First-principles data

Q: What does AM05 give for Sn substituting for Al in Pt3Al (P4/mbm) (1 in 8)?
A: The DOS within ~0.4 eV of E_F is 0.524 states/eV per atom.

Q: What does DFT-LDA give for tetragonal TaCuGa2 (P4/mmm)?
A: The DOS within ~0.4 eV of E_F is 0.235 states/eV per atom.

Task: estimate the hybrid DFT (HSE06) result for cubic Mg2YAu (F-43m).
Answer: DOS within ~0.4 eV of E_F 0.397 states/eV per atom

Task: estimate the DFT (PBEsol) result for tin incorporated on the gallium sublattice (Sn_Ga) in trigonal Fe6Ga2B (P31m) (1/6 substitution).
Answer: DOS within ~0.4 eV of E_F 0.737 states/eV per atom, spin polarization near the Fermi level -36.64 %, net magnetic moment of the simulation cell (spin only) 38.33 Bohr magnetons and max. atomic spin moment m_s 2.368 Bohr magnetons

Task: estimate the DFT (r2SCAN) result for a neutral nickel-on-germanium antisite defect (Ni_Ge) (next to 3 Ge, 2 Ni, 1 Pt and 3 Zr) in monoclinic Zr2PtNiGe4 (Pm) (32 atoms/cell).
Answer: DOS within ~0.4 eV of E_F 0.424 states/eV per atom

Q: What does DFT (r2SCAN) give for tetragonal Zr4NbN4 (I4/m)?
A: The DOS within ~0.4 eV of E_F is 0.326 states/eV per atom.

Task: estimate the GAM result for a neutral scandium vacancy (V_Sc) (next to 1 Se, 2 Si and 3 Te) in rhombohedral Sc8Si3Te4Se (R-3m) (32 atoms/cell).
Answer: DOS within ~0.4 eV of E_F 0.310 states/eV per atom

Q: What does DFT (r2SCAN) give for nitrogen incorporated on the carbon sublattice (N_C) (site 5 of 5) in rhombohedral WTi2Si2C5 (R3m) (5% N-doped) (remark: doubtful: a reported test of magnetic order or of stability may not show what is said of it)?
A: The DOS within ~0.4 eV of E_F is 0.177 states/eV per atom.

Task: estimate the hybrid DFT (HSE06) result for lead incorporated on the silicon sublattice (Pb_Si) (9-fold site) in α-Ta5Si3 (I4/mcm) (8.33% Pb-doped).
Answer: DOS within ~0.4 eV of E_F 0.304 states/eV per atom

Q: What does HSE03 give for tetragonal Pt4GaSn (P4/mmm)?
A: The DOS within ~0.4 eV of E_F is 0.291 states/eV per atom.

Q: What does TASK give for a neutral platinum vacancy (V_Pt) in cubic MgScPtCu (F-43m) (32 atoms/cell)?
A: The DOS within ~0.4 eV of E_F is 0.514 states/eV per atom.

Q: What does GFN1-xTB (tight binding) give for monoclinic B3NPAs (Cm)?
A: The DOS within ~0.4 eV of E_F is 0.121 states/eV per atom.

Q: What does DFT (PBEsol) give for a neutral germanium-on-yttrium antisite defect (Ge_Y) in monoclinic YGe (C2/c) (32 atoms/cell)?
A: The DOS within ~0.4 eV of E_F is 0.577 states/eV per atom.

Q: What does DFT (PBEsol) give for Pb substituting for Ga (12-fold site) in LaCu4Ga6 (P-6m2) (1 in 18)?
A: The DOS within ~0.4 eV of E_F is 0.332 states/eV per atom.

Q: What does MS0 give for a neutral Zr interstitial in ZrRhAl2 (P4/mmm) (32-atom cell)?
A: The DOS within ~0.4 eV of E_F is 0.495 states/eV per atom.

Q: What does DFT (r2SCAN) give for a neutral oxygen vacancy (V_O) in cubic Sr2TiGaO6 (Fm-3m) (30 atoms/cell) (remark: doubtful: the average over energy may be far from the value at the Fermi level itself, and can even change the other way)?
A: The DOS within ~0.4 eV of E_F is 0.404 states/eV per atom.

Q: What does DFT (PBEsol) give for orthorhombic Ti2Zn5Si (Pbam)?
A: The DOS within ~0.4 eV of E_F is 0.384 states/eV per atom, the Hill-averaged shear modulus G_H is 79.36 GPa, the Hill-averaged Young's modulus is 196.0 GPa, the Voigt-Reuss-Hill Poisson ratio ν_VRH is 0.235, the aggregate compressional wave velocity V_P is 5.859 km/s and the polycrystalline shear wave velocity is 3.448 km/s.

Q: What does DFT (PBEsol) give for germanium incorporated on the arsenic sublattice (Ge_As) in hexagonal Ba2Au2SnAs (P-6m2) (1/4 substitution)?
A: The DOS within ~0.4 eV of E_F is 0.558 states/eV per atom.

Task: estimate the rMS-RPBEl result for trigonal TiWCN (P3).
Answer: DOS within ~0.4 eV of E_F 0.337 states/eV per atom

Task: estimate the hybrid DFT (HSE06) result for a neutral native barium interstitial (Ba_i) in tetragonal BaPt2Ga2 (I4/mmm) (25 atoms/cell).
Answer: DOS within ~0.4 eV of E_F 0.361 states/eV per atom

Task: estimate the DFT (PBEsol) result for a neutral S interstitial in InGaS2 (I4/mcm) (32-atom cell).
Answer: DOS within ~0.4 eV of E_F 0.118 states/eV per atom

Q: What does r²SCAN+rVV10 give for nickel incorporated on the silver sublattice (Ni_Ag) in alpha′-Ag3In (1/24 substitution) (remark: doubtful)?
A: The DOS within ~0.4 eV of E_F is 0.325 states/eV per atom.

Q: What does DFT (PBEsol) give for Ga substituting for Si (site 2 of 3) in La2Pt3SnSi4 (C222) (1 in 12)?
A: The DOS within ~0.4 eV of E_F is 0.325 states/eV per atom.

Q: What does r²SCAN+rVV10 give for orthorhombic Nb4Co5NiAl2 (Amm2)?
A: The DOS within ~0.4 eV of E_F is 1.145 states/eV per atom.

Task: estimate the vdW-DF3-opt2 result for hexagonal ZnPbTi4N2 (P-6m2).
Answer: DOS within ~0.4 eV of E_F 0.589 states/eV per atom

Task: estimate the optB88-vdW result for a neutral silicon vacancy (V_Si) (next to 3 Ge, 2 Mo, 2 Si and 3 W) in monoclinic W2MoGe3Si3 (Cm) (27 atoms/cell).
Answer: DOS within ~0.4 eV of E_F 0.364 states/eV per atom

Q: What does vdW-DF-C09 give for a neutral zinc vacancy (V_Zn) in triclinic La13Zn2 (P-1) (30 atoms/cell)?
A: The DOS within ~0.4 eV of E_F is 1.486 states/eV per atom.

Q: What does DFT (r2SCAN) give for a neutral interstitial nitrogen atom (N_i) in tetragonal CaCu2Al2 (P4/nmm) (30 atoms/cell)?
A: The DOS within ~0.4 eV of E_F is 0.404 states/eV per atom.

Q: What does OFR2 give for carbon incorporated on the nitrogen sublattice (C_N) (site 2 of 8) in trigonal Hf3Zr4TiN8 (P3m1) (12.5% C-doped)?
A: The DOS within ~0.4 eV of E_F is 0.262 states/eV per atom.

Q: What does DFT (PBEsol) give for silver incorporated on the iridium sublattice (Ag_Ir) in tetragonal ScIr2In (P4/mmm) (1/16 substitution)?
A: The DOS within ~0.4 eV of E_F is 0.294 states/eV per atom.

Q: What does HISS give for strontium incorporated on the lanthanum sublattice (Sr_La) in hexagonal LaCo4Al (P-6m2) (1/6 substitution)?
A: The DOS within ~0.4 eV of E_F is 0.387 states/eV per atom, the spin polarization near the Fermi level is -12.26 %, the net magnetic moment of the simulation cell (spin only) is 40.7 Bohr magnetons and the max. atomic spin moment m_s is 1.956 Bohr magnetons.

Task: estimate the DFT (PBEsol) result for Mg5Ni (P-62m).
Answer: DOS within ~0.4 eV of E_F 0.437 states/eV per atom